Calculated properties

Compound & Theory & Remark & Result \\
\hline
gas-phase reaction ZnCl2 + HF → ZnFCl + HCl & CCSD(T)//PBE0-D3(BJ) & not checked against measurements; the saddle lies below the separated products; the barrier from the reactants' complex may be much higher & activation enthalpy at 298 K (one step, from separated reactants) 32.2 kJ/mol \\
gas-phase silylation reaction SiH(CH3)3 + SiH4 → CH3SiH(CH3)SiH3 + CH4 & PW6B95-D3(BJ)//ωB97X-D3(BJ) & not checked against measurements & activation enthalpy at 298 K (from separated reactants, singlet path) 306.0 kJ/mol \\